Computed values

1. (100) CrCo5 surface (C2/m, no. 12), d_slab = 7.3 Å: DFT-PBEsol (remark: doubtful) average nearest-neighbor distance 2.357 Å, z_max − z_min of the slab's atomic positions 5.911 Å, smallest interatomic separation 2.348 Å
2. MgCdS2 (Pmc21), (010) surface, 7.0 Å film: BEEF-vdW ionization energy 6.64 eV
3. Sc3Ru2Au (P4/mmm, no. 123): DFT-PBEsol mean atomic volume 16.8 Å³ per atom
4. MnCrIr6 (P-6m2, no. 187): SCAN+rVV10 mean atomic volume 13.1 Å³ per atom